Simulation summary

| Crystal | System | Functional | Remark | Solution energy referenced to bulk Ag [eV] | Insertion energy relative to an isolated Ag atom [eV] |
|---|---|---|---|---|---|
| interstitial Ag atom in a-SiOₓ (x = 1.5) | charge 0, mean over cells' lowest sites | r2SCAN+rVV10 on r2SCAN geometries | not checked against measurements; the glass is a bond-switching model; charge or spin leaves the guest in some cells | 2.17 | -1.00 |